First-principles data

Formula, Symmetry, expt., Theory, Remark, Calculated E_gap [eV]
Sr2AlVO5, Ima2, -, HSE06, -, 2.46
MgCoIn4, #140, -, r2SCAN, -, 0.00
Mg4AgIn7, #12, -, r2SCAN, -, 0.00
Tm2Cu2O5, #33, -, HSE06, 4f levels left out, 3.62
Ca2GaBiP, #11, -, HSE06, -, 0.00
ScCm(BO3)2, #148, -, r2SCAN, -, 3.99
Rb2AgInBr6, #14, -, HSE06, -, 1.96
AsN4S4F5, P21/m, -, HSE06, -, 2.19
Ba2Zn2In, #12, -, r2SCAN, -, 0.00
Tl2ZnSnTe4, #121, -, HSE06, -, 0.78
Ca2LaMn2O7, #63, -, r2SCAN+U, -, 0.00
Sr2Ga2O5, #61, -, HSE06, -, 4.82
Cs2GaBr5, #107, -, HSE06, -, 3.50
Sr3S2Cl2, #12, -, HSE06, -, 4.27
PtN2, #205, -, HSE06, -, 2.45
Li2VSiO5, P4/nmm, -, HSE06, -, 3.98
1T-HfS2, -, band gap 1.9 eV, HSE06, -, 1.86
CrV3Sb2(PO4)6, #1, -, HSE06, -, 3.03
La2MgO2Se2, #115, -, HSE06, -, 3.65
Na2PmAcTe4, P2/m, -, HSE06, 4f levels left out, 1.99
Sr2NiZn2P3, #194, -, HSE06, -, 0.00
Ba2Mg(OH)6, #14, -, HSE06, -, 6.48
Na2InBS4, I-4, -, r2SCAN, -, 3.08
Zr2AtCl5, #38, -, r2SCAN+rVV10, -, 0.30
bismuthinite (Bi2S3), -, band gap 1.3 eV (orthorhombic), GW (G0W0@r2SCAN), -, 1.98
BiAuO2, #194, -, HSE06, -, 1.44
CaAu2Zn6, #123, -, r2SCAN, -, 0.00
Cu4Mo5O17, #2, -, HSE06, -, 1.67
Bi3AsTe6, #160, -, GW (G0W0@r2SCAN), -, 0.67
Cs2VI2Br4, #139, -, HSE06, -, 1.11
Cr3NiP4, #6, -, r2SCAN, -, 0.00
C14H6Br2O2, #2, -, r2SCAN+rVV10, -, 1.43